At the DFT (PBE) level, Tb3Al in Pm-3m shows a volume of 26.6 Å³ per atom.